BiFePd$_6$ [Fm$\bar{3}$m] / r2SCAN + SOC / magnetic anisotropy constant: -0.15 MJ/m³ / magnetic anisotropy energy: -0.12 meV per magnetic atom
AsCr$_2$ [P$\bar{6}$2m] / r2SCAN + SOC / magnetic anisotropy constant: 0.53 MJ/m³ / magnetic anisotropy energy: 0.076 meV per magnetic atom / magnetic anisotropy field: 6.3 T / magnetic hardness parameter: 3.85 / bound on the energy product: 9 kJ/m³
Cr$_3$O$_8$ [C2/m] / r2SCAN + SOC / magnetic anisotropy constant: 0.058 MJ/m³ / magnetic anisotropy energy: 0.050 meV per magnetic atom
CoFe$_3$Sc$_2$ [P6$_3$/mmc] / r2SCAN + SOC / magnetic anisotropy constant: -0.14 MJ/m³ / magnetic anisotropy energy: -0.019 meV per magnetic atom
O$_4$RuSr [I4$_1$/amd] / r2SCAN + SOC / magnetic anisotropy constant: 0.32 MJ/m³ / magnetic anisotropy energy: 0.20 meV per magnetic atom
Al$_2$Ni$_9$Sn [P4/mmm] / r2SCAN + SOC / magnetic anisotropy constant: -0.13 MJ/m³ / magnetic anisotropy energy: -0.014 meV per magnetic atom
CoFe$_2$Pd$_3$ [Cmmm] / r2SCAN + SOC / magnetic anisotropy constant: 0.34 MJ/m³ / magnetic anisotropy energy: 0.058 meV per magnetic atom / magnetic anisotropy field: 0.63 T / magnetic hardness parameter: 0.48 / bound on the energy product: 376 kJ/m³
ordered CoAs$_{0.25}$P$_{0.75}$ [Pm] / r2SCAN + SOC / magnetic anisotropy constant: 0.022 MJ/m³ / magnetic anisotropy energy: 0.0032 meV per magnetic atom
Cu$_2$GaNi$_5$ [I4/mmm] / r2SCAN + SOC / magnetic anisotropy constant: -0.15 MJ/m³ / magnetic anisotropy energy: -0.016 meV per magnetic atom
Cu$_4$NiPd$_3$ [P4/mmm] / r2SCAN + SOC / magnetic anisotropy constant: -0.33 MJ/m³ / magnetic anisotropy energy: -0.21 meV per magnetic atom
Cr$_2$Ge$_2$Th [I4/mmm] / r2SCAN + SOC / magnetic anisotropy constant: 0.27 MJ/m³ / magnetic anisotropy energy: 0.079 meV per magnetic atom
Al$_5$Mn$_2$Y [I4/mmm] / r2SCAN + SOC / magnetic anisotropy constant: -0.055 MJ/m³ / magnetic anisotropy energy: -0.023 meV per magnetic atom
MnNiSe$_4$ [P2/m] / r2SCAN + SOC / magnetic anisotropy constant: 0.57 MJ/m³ / magnetic anisotropy energy: 0.42 meV per magnetic atom / magnetic anisotropy field: 4.5 T / magnetic hardness parameter: 2.67 / bound on the energy product: 20 kJ/m³
Al$_5$Co$_2$Zr$_3$ [P4/mbm] / r2SCAN + SOC / magnetic anisotropy constant: -0.032 MJ/m³ / magnetic anisotropy energy: -0.016 meV per magnetic atom
CoHfMnZr [F$\bar{4}$3m] / r2SCAN + SOC / magnetic anisotropy constant: 1.06 MJ/m³ / magnetic anisotropy energy: 0.21 meV per magnetic atom
Al$_2$MnRu$_3$ [Cmmm] / r2SCAN + SOC / magnetic anisotropy constant: 0.34 MJ/m³ / magnetic anisotropy energy: 0.17 meV per magnetic atom / magnetic anisotropy field: 2.4 T / magnetic hardness parameter: 1.82 / bound on the energy product: 26 kJ/m³